| compound | case | theory | remark | ε(+2/+1) − E_VBM, Al0.25Ga0.75As [eV] | Ec − E(+2/+1), Al0.25Ga0.75As [eV] |
|---|---|---|---|---|---|
| As vacancy near the heterointerface of Al0.25Ga0.75As grown pseudomorphically on GaAs(001) | in the Al0.25Ga0.75As, 7.8 Å away from interface 2, site bonded to 1 aluminum and 3 gallium atoms | HSE06 hybrid DFT | one site in one model; one charge is only metastable; this method missed its lab check | -0.17 | 1.74 |